Simulation summary

With r²SCAN+rVV10, we obtain for La3AlO [Pm-3m] a N(EF) of 0.48 per eV per atom.